DFT results

Ga3Al2P4As [R3m]
functional: DFT-HSE06
electron effective mass m*: 0.34 mₑ

Al8P7As [P3m1]
functional: DFT-r2SCAN
electron effective mass m*: 0.34 mₑ

ScPdAs [F-43m]
functional: DFT-PBEsol
electron effective mass m*: 0.59 mₑ

AlB4N5 [Imm2]
functional: GFN1-xTB (tight binding)
remark: doubtful
electron effective mass m*: 1.44 mₑ

IrNaAg₂H₆ [Fm3̄m]
functional: AK13
remark: doubtful
electron effective mass m*: 1.06 mₑ

Hg₂Mg₂SSe₃ [P3m1]
functional: GLLB-SC
electron effective mass m*: 0.10 mₑ

CdCaSrTeO₆ [Cm]
functional: HLE16
electron effective mass m*: 0.50 mₑ

SnCdPb₂Te₄ [R3m]
functional: DFT-r2SCAN
electron effective mass m*: 0.17 mₑ